Task: estimate the ωB97X-D3(BJ) result for gaseous RuH(PhEt)Cl (PhEt: ethylbenzene).
Answer: electric dipole moment 6.15 D

Q: What does ωB97M-V//r²SCAN+rVV10 give for the reaction Al* + 3 F* + Si(CH3)3(OCH3)(g) → Al vacancy + AlF2(OCH3)(g) + SiF(CH3)3(g) at a top Al atom (originally bonded to 2 O and 2 F) on a-Al2O3 with 7.2 F/nm² (surface area of 1.11 nm² per cell) (remark: r2SCAN+rVV10 missed its lab check on which materials etch; one patch of a glass that a learned potential made; the surface is metastable, as it has a lower form)?
A: The ΔE_overall per atom removed is 3.10 eV.

Q: What does r²SCAN+rVV10 give for ZnMe2 adsorbed on hydroxylated bixbyite In2O3(111), with 3.4 bridging OH per nm² (molecularly adsorbed at 0.56 per nm²) (remark: at best metastable, as a reacted form is lower in r2SCAN+rVV10)?
A: The total Bader charge summed over the adsorbate atoms, net of nuclear charge is -0.02 e and the VL shift upon adsorption is 0.20 eV.

Task: estimate the transition-state theory on r²SCAN+rVV10 result for RuO4 adsorbed on a full inhibitor layer of ethanol (bound by EtOH → C2H5O* + ½ H2; 4.7 per nm²), less one molecule per cell, on Cu (111), bare (1.48 nm² supercell, gas pressure 10 Pa) (remark: not checked against measurements; the inhibitors move aside, over an unknown barrier; with estimated vibrations).
Answer: log10 θ_mol,eq (fractional, non-reactive) at 250 °C 0.0

Task: estimate the PBEsol ΔSCF on r²SCAN geometries result for a S substitutional on N in beta-silicon nitride [P63/m, no. 176] (charge -3, on the N site with 3 Si at 1.73 to 1.74 Å, atom: Si with 3 N at 1.98 to 1.99 Å, 1 S at 2.20 Å and 2 Si at 2.45 Å, 1.2 Å from the defect) (remark: such values missed their lab check; the frozen core may make Si's shifts 10 to 20% too large).
Answer: Si 2p core-level shift relative to the perfect crystal -2.53 eV

Task: estimate the HSE06 on r²SCAN geometries result for an O atom (neighbours Ga at 1.82 Å (which has 3 O), In at 2.13 Å (6 O), In at 2.13 Å (5 O); 2.86 Å from the defect) at an O vacancy (charge +1; the missing O was bonded to 2 In and 1 Ga; nearest metals Ga at 1.7 Å, In at 2.0 Å, In at 2.3 Å, Ga at 3.4 Å and Ga at 3.4 Å) in amorphous In-Ga oxide (In:Ga = 1:2) (remark: a learned potential made the glass; this form is never the stable one in HSE06).
Answer: s-orbital spin population in the atom's PAW sphere 0.006 electrons and p component of the local spin magnetization in the PAW sphere 0.053 electrons

Task: estimate the HSE06-D3(BJ)//r²SCAN+rVV10 result for the reaction O-H* + AlMe2(OiPr) → O-AlMe(OiPr)* + CH4 (first ligand exchange) on InGaZnO4 (amorphous, OH coverage 6.9 nm⁻²) (in-plane supercell area of 1.16 nm²) (remark: one patch of a glass that a learned potential made; the saddle covers only part of the step).
Answer: computed E_LUMO − E_HOMO of the thin slab in the TS configuration (surface states counted) 2.92 eV

Q: What does r2SCAN give for antisite Hf on the Si sublattice in tetragonal Hf2Si (dihafnium silicide) [I4/mcm, no. 140]?
A: The ΔV_rel, 192-site supercell is 11.6 Å^3 and the distance from the point-defect atom to the closest silicon atom is 2.66 Å.

Task: estimate the RPBE-D3//r²SCAN+rVV10 result for CO adsorbed on α-cristobalite SiO2(101) with 4.9 Si-CH3 per nm² (coverage 0.61 per nm², intact) (remark: not checked against measurements; at best metastable, as a reacted form is lower in r2SCAN+rVV10).
Answer: energy of adsorption, negative when adsorption is favorable -0.15 eV

Task: estimate the PBEsol result for HfO2 in the tetragonal P42/nmc phase with 6.25% cerium substitution on the cation sublattice (0 GPa, Hf30Ce2O64 quasirandom supercell, single configuration) (remark: not checked against measurements).
Answer: mean electronic dielectric constant 5.37

Task: estimate the rev-vdW-DF2 result for Ru(CH3C(CH)C(CH2)CH3)(CO)3 adsorbed on Ru/Si-terminated CsCl-type RuSi(110) (remark: this method missed its lab check).
Answer: ΔE_form (ref. Ru(s), CH4(g), H2O(g), H2(g)) 9.62 eV

Q: What does harmonic transition-state theory on RPBE//rev-vdW-DF2 give for the reaction SiF* → F* + Si* on Ru(0001)?
A: The log₁₀ of the forward rate constant k_f (s⁻¹) at 200 °C is -6.7, the log₁₀ of the forward rate constant k_f (s⁻¹) at 300 °C is -3.2, the log₁₀ of the forward rate constant k_f (s⁻¹) at 400 °C is -0.8 and the log10 of the reverse rate constant in s⁻¹ at 300 °C, per site at unit coverages is 9.4.

Task: estimate the ωB97M-V/SMD//B3LYP-D4 result for HF2⁻-induced splitting of Hf(OH)3-OHf(OH)3 (HfO2 model cluster) at its Hf–O bond under aqueous conditions (1 further explicit water, etchant at 1 mol/L, a path on which the metal first binds the new group) (remark: this method missed its lab check; the metal has fewer neighbors than in many solids, so may react far more easily than its film; the metal may hold too few waters; with so few waters the separated reactants lie too high, so the etchant seems too reactive; ωB97M-V's barriers on metals are below measured ones; forms with a further bridge, which can be much lower, were left out).
Answer: gas-phase electronic contribution to ΔG‡ at 25 °C 75.8 kJ mol⁻¹, continuum solvation correction ΔΔG_solv to the free-energy barrier at 25 °C -15.4 kJ mol⁻¹, zero-point correction to the Gibbs free energy barrier at 25 °C -1.6 kJ mol⁻¹, thermal enthalpy contribution to ΔG‡ at 25 °C -2.8 kJ mol⁻¹ and contribution of the entropy of activation to ΔG‡ at 25 °C (−TΔS‡) 7.0 kJ mol⁻¹

Q: What does HSE06 give for interstitial H near the interface of ZrO2/SiO2 on Si(001) (1.0 Å into the Si from interface 1, the upper (001) face of Si against SiO2, bonded to 2 Si at charge +1, bonded to 1 Zr at charge -1, Fermi level at the VBM of Si, against H2 molecules) (remark: one site in one model; not checked against measurements)?
A: The E^f (q = +1) is 0.51 eV.

Task: estimate the r²SCAN ΔSCF on HSE06 geometries result for a Si atom (bonded to 3 O at 1.61 to 1.62 Å and 1 Si at 2.32 Å; 1.4 Å from the defect's centre; 5.1 Å into the amorphous SiO2 from the interface) at an O vacancy (charge 0; 5.3 Å into the amorphous SiO2 from the interface) in a stack of SiO2-on-silicon system with (001) substrate orientation (remark: atoms' shifts narrowly missed their lab check; one small model of the interface; the frozen core made Si's shifts 12% too large in test molecules; includes this model's interface dipole).
Answer: BE(Si 2p) − mean BE(Si 2p inside defect-free Si) 3.34 eV

Task: estimate the RPBE//rev-vdW-DF2 result for the (103) face of tetragonal NbAl3 (niobium trialuminide) [I4/mmm, no. 139] (outer planes as cut: Al/Al/Al/Nb at depths of 0.0/0.6/1.2/1.7 Å, axes: 3.8 × 3.8 × 8.6 Å) (remark: not checked against measurements).
Answer: surface energy (at mid-range chemical potentials) 1.62 J/m2